formula & system & theory & remark & separation between the gallium atom and each of its 2 nearest silicon atoms [Å] & stretching force constant between gallium and each of its 2 nearest silicon atoms [eV/Å²] & interatomic distance r(Ga–Si) to the 3rd closest Si atom [Å] & Ga–Si stretching force constant for the 3rd nearest Si atom [eV/Å²] & distance between Ga and its 4th closest Si neighbour [Å] & k_stretch(Ga–Si) for the 4th nearest Si [eV/Å²] \\
\hline
4H-silicon carbide & Ga atom occupying a C lattice site, 4H polytype, C(h) site, neutral charge state, 1 unpaired electron & r²SCAN & rough, as its electronic state depends on the k-points & 2.15 & 15.7 & 2.16 & 13.6 & 2.21 & 10.9 \\